* Pca2₁ Hf0.5Zr0.5O2 with 3.12% Ba on cation sites, compensated by vacancies on 1.56% of O sites, (001)-oriented film at 0% epitaxial strain, biaxial, one Zr16Hf15BaO63 special quasirandom structure, uniform switching through the t-phase: r2SCAN (remark: not checked against measurements; the tetragonal structure is no minimum here, so the path may pass by others) ferroelectric switching barrier 65.8 meV per formula unit, reaction energy of polarization switching, E_final − E_initial, without dopant rearrangement 47.9 meV per formula unit, half of the polarisation reversal 2P_s along the c-axis 45.4 μC/cm2